Simulation summary

- monoclinic LaRuZn3 (P21/m, #11): r2SCAN meta-GGA La 5d PDOS per atom integrated over occupied states 2.8, band center ε_5d − E_F of occupied La states -2.57 eV, La 4f PDOS per atom integrated over occupied states 0.3, band center ε_4f − E_F of occupied La states -1.52 eV, Ru 4d PDOS per atom integrated over occupied states 7.7, band center ε_4d − E_F of occupied Ru states -1.84 eV
- C4H10CoKN2O7 (P2/c): r²SCAN+U+rVV10 effective hole mass along a direction tilted 17° from the normal to the b–c plane 3.3 m0, effective hole mass parallel to b 4.5 m0, effective hole mass along a direction tilted 17° from the c axis 23 m0
- orthorhombic Sc2Pd4GaSi (Amm2, #38): r2SCAN meta-GGA average Bader volume of Sc 10.8 Å^3, average Bader volume of Pd 20.1 Å^3, average Bader volume of Ga 13.9 Å^3, average Bader volume of Si 13.2 Å^3
- rhombohedral NaMg(CO3)2 (R-3, #148): HSE06 hybrid DFT calculated bandgap 0.00 eV